DFT results

1. TaWB2 (Amm2): LDA D_calc 15.34 g/cm^3, total density of states (TDOS) at E_F 0.34 per eV per atom
2. monoclinic ordered Na0.5Li0.5WNF4 (C2, No. 5): r²SCAN D_calc 5.00 g/cm^3, decomposition energy ΔE_d (compound minus competing phases) 46 meV atom⁻¹, cohesion energy 4.91 eV atom⁻¹
3. SrGeS2 (P21/m): r²SCAN D_calc 3.19 g/cm^3, decomposition energy ΔE_d (compound minus competing phases) 40 meV atom⁻¹
4. trigonal BeZrN2 (P3m1, No. 156): r²SCAN D_calc 5.00 g/cm^3, decomposition energy ΔE_d (compound minus competing phases) 192 meV atom⁻¹, cohesion energy 6.14 eV atom⁻¹
5. CsZnSb (P63/mmc): r²SCAN D_calc 4.85 g/cm^3, decomposition energy ΔE_d (compound minus competing phases) -82 meV atom⁻¹, cohesion energy 2.08 eV atom⁻¹
6. tetragonal NaLaBiSb (P4/nmm, No. 129): r2SCAN+rVV10 D_calc 6.75 g/cm^3, decomposition energy ΔE_d (compound minus competing phases) 57 meV atom⁻¹, cohesion energy 3.57 eV atom⁻¹, total density of states (TDOS) at E_F 0.14 per eV per atom
7. NaSnN (P63mc): r²SCAN D_calc 4.89 g/cm^3, decomposition energy ΔE_d (compound minus competing phases) 17 meV atom⁻¹, cohesion energy 3.21 eV atom⁻¹
8. triclinic Cd6Ti6TeO20 (P1, No. 1): r²SCAN D_calc 5.88 g/cm^3, decomposition energy ΔE_d (compound minus competing phases) 53 meV atom⁻¹, cohesion energy 5.20 eV atom⁻¹
9. monoclinic Cu5Zn4Ga (C2/m, No. 12): r²SCAN D_calc 8.59 g/cm^3, decomposition energy ΔE_d (compound minus competing phases) 14 meV atom⁻¹, cohesion energy 2.93 eV atom⁻¹, total density of states (TDOS) at E_F 0.22 per eV per atom
10. Y2IrC2 (I4/mmm): r2SCAN+rVV10 D_calc 8.03 g/cm^3, decomposition energy ΔE_d (compound minus competing phases) 139 meV atom⁻¹, cohesion energy 6.81 eV atom⁻¹, total density of states (TDOS) at E_F 0.57 per eV per atom
11. monoclinic lithium hexafluoroaluminate (C2/m, No. 12): r²SCAN D_calc 2.83 g/cm^3, decomposition energy ΔE_d (compound minus competing phases) 48 meV atom⁻¹, cohesion energy 4.79 eV atom⁻¹
12. half-Heusler MgNiBi: r2SCAN+rVV10 D_calc 8.24 g/cm^3, decomposition energy ΔE_d (compound minus competing phases) -25 meV atom⁻¹, cohesion energy 3.30 eV atom⁻¹, total density of states (TDOS) at E_F 0.47 per eV per atom
13. monoclinic Tl4BaI6 (C2/m, No. 12): r2SCAN+rVV10 D_calc 5.71 g/cm^3, cohesion energy 2.90 eV atom⁻¹
14. tetragonal ordered Cd0.5Zn0.5Se2C2N2 (I-4, No. 82): r²SCAN D_calc 3.22 g/cm^3, decomposition energy ΔE_d (compound minus competing phases) 346 meV atom⁻¹, cohesion energy 4.34 eV atom⁻¹ [experiment: density = 3.338 g/cm³ (tetragonal, single crystal, X-ray density)]
15. rhombohedral MgScAlO4 (R3m, No. 160): r²SCAN D_calc 3.54 g/cm^3, decomposition energy ΔE_d (compound minus competing phases) 54 meV atom⁻¹, cohesion energy 6.33 eV atom⁻¹
16. rhombohedral K3Au3BiSb (R3m, No. 160): r2SCAN+rVV10 D_calc 7.23 g/cm^3, decomposition energy ΔE_d (compound minus competing phases) 0 meV atom⁻¹, cohesion energy 2.90 eV atom⁻¹
17. rhombohedral ScMgRh4Pb2 (R-3m, No. 166): r²SCAN D_calc 11.07 g/cm^3, cohesion energy 4.65 eV atom⁻¹, total density of states (TDOS) at E_F 0.538 per eV per atom
18. tetragonal Na4CuAu (I422, No. 97): r²SCAN D_calc 4.04 g/cm^3, decomposition energy ΔE_d (compound minus competing phases) 85 meV atom⁻¹, total density of states (TDOS) at E_F 0.31 per eV per atom
19. orthorhombic CuSi2P3 (Imm2, No. 44): r²SCAN D_calc 3.30 g/cm^3, decomposition energy ΔE_d (compound minus competing phases) 5 meV atom⁻¹, cohesion energy 4.17 eV atom⁻¹
20. tetragonal Mg4Cd2In2Te (I4/mmm, No. 139): GGA-PBE D_calc 5.24 g/cm^3, decomposition energy ΔE_d (compound minus competing phases) 137 meV atom⁻¹, cohesion energy 1.74 eV atom⁻¹, total density of states (TDOS) at E_F 0.32 per eV per atom
21. monoclinic NaAgAs2S4 (C2, No. 5): r²SCAN D_calc 3.96 g/cm^3, decomposition energy ΔE_d (compound minus competing phases) 33 meV atom⁻¹, cohesion energy 3.10 eV atom⁻¹
22. hexagonal Na3Au (P6_3/mcm, No. 193): r²SCAN D_calc 3.53 g/cm^3, decomposition energy ΔE_d (compound minus competing phases) 78 meV atom⁻¹, cohesion energy 1.80 eV atom⁻¹, total density of states (TDOS) at E_F 0.39 per eV per atom
23. monoclinic ordered Ta0.5Nb0.5S2 (P2/m, No. 10): optB86b-vdW D_calc 5.81 g/cm^3, decomposition energy ΔE_d (compound minus competing phases) 24 meV atom⁻¹, total density of states (TDOS) at E_F 0.54 per eV per atom
24. rhombohedral BiZnO3 (R3, No. 146): r²SCAN D_calc 8.36 g/cm^3, decomposition energy ΔE_d (compound minus competing phases) 61 meV atom⁻¹, cohesion energy 3.71 eV atom⁻¹